Calculated properties

formula; symmetry; functional; density of states within about 0.2 eV of the Fermi energy [states/eV per atom]
V2WB6; R-3m; HISS; 0.256